[HSE06 hybrid DFT] In5KS8 (Cm, monoclinic): valence-band Nv*K* at the HSE06 level = 4.8, smallest principal hole effective mass (HSE06) = 0.54 m₀, largest eigenvalue of the HSE06 hole effective mass tensor = 4.22 m₀, min[E_VB1(k) − E_VB2(k)] for the top two valence bands near the VBM (HSE06) = 0.08 eV, assured Nv*K* for holes (HSE06) = 3.9, assured valence-band density of states effective mass at the HSE06 level = 2.53 m₀
[HSE06+D3] 1T-hafnium disulfide: calculated direct gap Eg^dir = 2.66 eV, mass density = 6.32 g/cm3, energy relative to competing phases = -80 meV per atom [experiment: density 6.03 g/cm³ (hexagonal, theoretical density)]
[r2SCAN meta-GGA] As3GaIn2(116) surface (I-4m2, tetragonal): surface energy γ = 0.6 J/m²
[r2SCANh] rutile GeO2 (P42/mnm): formation energy = -1.8 eV per atom [experiment: formation enthalpy -580.2 kJ/mol (crII, 298.15 K)]
[HSE06 hybrid DFT] Cd3Mg2S4Te (Cmc2_1, orthorhombic): calculated bandgap = 2.5 eV
[r2SCAN meta-GGA] CoSc2(211) surface (I4/mcm, tetragonal): work function = 3.0 eV
[PBEsol, on the structure from r2SCAN+U] monoclinic nickel tungstate: PBEsol high-frequency dielectric constant = 8.85
[r2SCAN+rVV10] Ba8Bi4O3 (I4/mmm, tetragonal): mean atomic volume = 35 Å^3/atom
[GGA-PBEsol] InLa2Sb4 (P-4m2, tetragonal): shear modulus of elasticity = 30 GPa, E = 77 GPa
[r2SCAN meta-GGA] Ca2ZnO3 (Cmc21): mean atomic volume = 15 Å^3/atom
[r2SCAN+rVV10] MgCd2Te3 (Cc): largest principal value of the r2SCAN BTE lattice thermal conductivity tensor at 300 K = 3.66 W/m·K
[HSE06 hybrid DFT] Cd2SiO5 (Imm2): calculated bandgap = 3.0 eV
[r2SCAN meta-GGA] MgO4Sc2 (Fd-3m, cubic): optical dielectric constant = 3.71, frequency of the softest optical mode at the Brillouin-zone center = 132 cm-1, highest zone-centre phonon wavenumber with the longitudinal-optical (LO) correction = 700 cm-1, average frequency ω_avg of the polar lattice vibrations = 342 cm-1, minimum principal static dielectric constant εs,min = 13.9
[r2SCAN meta-GGA] CsF6LaPb(20-21) surface (P3, trigonal): surface energy γ = 0.4 J/m²
[Boltzmann equation in r2SCAN] AgAlCd2S4 (I-4, tetragonal): proportion of κL due to wave-like phonon tunnelling at 300 K (Boltzmann equation, r2SCAN) = 6.09 %, highest-to-lowest directional ratio of lattice thermal conductivity κl at 300 K obtained by solving the BTE with r2SCAN force constants = 1.18, smallest principal value of the lattice thermal conductivity tensor at 300 K from the Boltzmann transport equation with r²SCAN = 1.56 W/m·K, average frequency-normalised phonon linewidth at 300 K (Boltzmann transport, r2SCAN) = 3.01 %, BTE-calculated mean phonon thermal conductivity κph at 300 K using the r²SCAN functional = 1.75 W/m·K
[r2SCAN meta-GGA] HgOTm (P4/nmm, tetragonal): shear modulus of elasticity = 31 GPa, E = 82 GPa